{"compound": "amorphous HfO2, OH-terminated at 6.7 per nm²", "system": "recoil ejection of OH from the surface, whole OH group kicked along the outward surface normal, 2 O–Hf bonds to the surface, group's O atom 1.41 Å below the topmost atom, 1.19 nm² cell, 0 K", "method": "HSE06 on r²SCAN geometries", "remark": "not checked against measurements; a learned potential made the glass", "frozen-geometry removal energy E_rem of neutral OH [eV]": 6.29}
{"compound": "α-cristobalite SiO2(101) with 4.9 single silanols per nm²", "system": "reaction O-Al(OMe)2* + H2O → O-Al(OH)(OMe)* + MeOH (co-reactant's ligand exchange; following O-H* + Al(OMe)3 → O-Al(OMe)2* + MeOH; the grafted Al is bonded to one O and one OH of the surface), 1.63 nm² cell", "method": "r²SCAN+rVV10", "remark": "this method missed its lab check on barriers; the path ends above the lowest product, and the step's own rise may be far lower", "overall kinetic barrier (largest E_later − E_earlier over all pairs of states, counting desorption) [eV]": 2.20}